Simulation summary

Pb$_{2}$SO$_{5}$ (C2/m) by r2SCAN (remark: doubtful) => direction-averaged hole mass m$_{h}$ (harmonic mean) 1.831 mₑ
Si$_{3}$GeC$_{2}$O$_{4}$ (C2) by PBE+D3(BJ) (remark: doubtful) => direction-averaged hole mass m$_{h}$ (harmonic mean) 1.035 mₑ
SnSiGe$_{2}$O$_{8}$ (P$\bar{1}$) by PBE => direction-averaged hole mass m$_{h}$ (harmonic mean) 1.398 mₑ, Voigt–Reuss–Hill shear modulus 122.9 GPa, Hill-averaged Young's modulus 308.3 GPa, largest normal-mode wavenumber at the simulation cell's Brillouin-zone center 791.7 1/cm, mixing energy relative to SnGeO$_{4}$ and SiGeO$_{4}$ in the P21/c structure 37.24 meV atom⁻¹, Poisson's ratio (Hill) 0.254
In3Se2S (Cm) by optB88-vdW => direction-averaged hole mass m$_{h}$ (harmonic mean) 0.182 mₑ
Zr2Se3S (P21) by r2SCAN+D3(BJ) => direction-averaged hole mass m$_{h}$ (harmonic mean) 0.429 mₑ, mixing energy relative to ZrS$_{2}$ and ZrSe$_{2}$ in the P21/c structure 12.47 meV atom⁻¹
PbHgTe$_{2}$ (R3m) by r2SCAN+D3(BJ) => direction-averaged hole mass m$_{h}$ (harmonic mean) 0.422 mₑ
GeBi$_{2}$Te$_{4}$ (R$\bar{3}$m), two-dimensional crystal, number of layers: 1 by LDA => direction-averaged hole mass m$_{h}$ (harmonic mean) 0.600 mₑ
Hf$_{2}$ZrGeSi$_{2}$N$_{8}$ (C2) by PBEsol (remark: doubtful) => direction-averaged hole mass m$_{h}$ (harmonic mean) 1.348 mₑ
ordered AlAs$_{0.25}$P$_{0.75}$ (P$\bar{4}$3m) by r2SCAN => direction-averaged hole mass m$_{h}$ (harmonic mean) 0.341 mₑ, Voigt–Reuss–Hill shear modulus 50.35 GPa, Hill-averaged Young's modulus 126.7 GPa, largest normal-mode wavenumber at the simulation cell's Brillouin-zone center 428.8 1/cm, mixing energy relative to AlAs and AlP in the F$\bar{4}$3m structure 5.419 meV atom⁻¹, Poisson's ratio (Hill) 0.258
HfZrS$_{3}$Se (Cm) by optB88-vdW => direction-averaged hole mass m$_{h}$ (harmonic mean) 0.552 mₑ
La$_{2}$ScAlO$_{6}$ (R$\bar{3}$) by LDA (remark: doubtful) => direction-averaged hole mass m$_{h}$ (harmonic mean) 0.992 mₑ
ordered In$_{1.5}$Al$_{0.5}$O$_{3}$ (Cm) by r2SCAN => direction-averaged hole mass m$_{h}$ (harmonic mean) 1.488 mₑ
SnPbGe$_{2}$Si$_{20}$ (P1) by r2SCAN => direction-averaged hole mass m$_{h}$ (harmonic mean) 0.203 mₑ
InSc4GaN6 (Cmmm) by PBEsol (remark: doubtful) => direction-averaged hole mass m$_{h}$ (harmonic mean) 0.479 mₑ
As$_{2}$SSeBrCl (Pm) by LDA (remark: doubtful) => direction-averaged hole mass m$_{h}$ (harmonic mean) 1.836 mₑ
Sc2InGaO6 (R3) by r2SCAN+rVV10 (remark: doubtful) => direction-averaged hole mass m$_{h}$ (harmonic mean) 2.022 mₑ
Na$_{3}$Ba$_{3}$BiP$_{2}$ (P$\bar{6}$) by PBEsol => direction-averaged hole mass m$_{h}$ (harmonic mean) 0.225 mₑ, Voigt–Reuss–Hill shear modulus 19.99 GPa, Hill-averaged Young's modulus 49.61 GPa, largest normal-mode wavenumber at the simulation cell's Brillouin-zone center 185.5 1/cm, mixing energy relative to NaBaP and NaBaBi in the P$\bar{6}$2m structure 27.62 meV atom⁻¹, Poisson's ratio (Hill) 0.241
K4Na4SiGe3As8 (C2) by LDA => direction-averaged hole mass m$_{h}$ (harmonic mean) 1.343 mₑ
Cs2KGaCl6 (F-43m) by PBE+D4 (remark: doubtful) => direction-averaged hole mass m$_{h}$ (harmonic mean) 3.323 mₑ
Pb$_{2}$ZrTiO$_{6}$ (Amm2) by PBE (remark: doubtful) => direction-averaged hole mass m$_{h}$ (harmonic mean) 0.613 mₑ
SrCaZr$_{2}$Nb$_{4}$O$_{16}$ (C2) by LDA (remark: doubtful) => direction-averaged hole mass m$_{h}$ (harmonic mean) 1.864 mₑ
ordered HfS$_{1.5}$Se$_{0.5}$ (Cm), two-dimensional crystal, 2-layer-thick film by PBE+D3(BJ) => direction-averaged hole mass m$_{h}$ (harmonic mean) 0.221 mₑ
ordered SnSe$_{0.25}$S$_{0.75}$ (Pm), two-dimensional crystal, number of layers: 1 by rev-vdW-DF2 => direction-averaged hole mass m$_{h}$ (harmonic mean) 0.248 mₑ
BaCaH$_{4}$Ge$_{2}$O$_{8}$ (I$\bar{4}$) by PBEsol (remark: doubtful) => direction-averaged hole mass m$_{h}$ (harmonic mean) 2.898 mₑ
WMoS2Se2 (Cm), sheet, 2 layers by SCAN => direction-averaged hole mass m$_{h}$ (harmonic mean) 1.198 mₑ
TaNb$_{5}$O$_{15}$ (P1) by r2SCAN => direction-averaged hole mass m$_{h}$ (harmonic mean) 2.001 mₑ, mixing energy relative to Ta$_{2}$O$_{5}$ and Nb$_{2}$O$_{5}$ in the Cm structure -1.978 meV atom⁻¹
SnGeSiN$_{4}$ (Cc) by PBEsol (remark: doubtful) => direction-averaged hole mass m$_{h}$ (harmonic mean) 1.403 mₑ
2H-WTe$_{2}$, two-dimensional crystal, 3-layer-thick film by PBE => direction-averaged hole mass m$_{h}$ (harmonic mean) 0.413 mₑ
SnGeS2Se2 (P21/m) by PBE+D3(BJ) (remark: doubtful) => direction-averaged hole mass m$_{h}$ (harmonic mean) 0.612 mₑ
WMoO6 (Pmc21) by PBE => direction-averaged hole mass m$_{h}$ (harmonic mean) 1.739 mₑ
CSi$_{11}$ (C2) by GFN1-xTB (tight binding) => direction-averaged hole mass m$_{h}$ (harmonic mean) 0.377 mₑ
NaLi3Nb4N8 (R-3m) by PBEsol (remark: doubtful) => direction-averaged hole mass m$_{h}$ (harmonic mean) 0.317 mₑ